{"compound": "orthorhombic Mg3S2Se", "space_group": "Immm", "method": "r2SCAN", "remark": "without LO-TO splitting", "ω_max(Γ) [cm-1]": 283}